| formula | symmetry | system | method | result |
|---|---|---|---|---|
| cubic V4GaS8 | No. 216 | (001) facet, 4.9 Å film | DFT-PBE | surface formation energy 0.3 J/m^2 |
| tetragonal indium metal | No. 139 | (001) facet, 13.6 Å film | WC | mean density of states in a window of roughly ±0.2 eV centred on EF 0.444 states/eV per atom |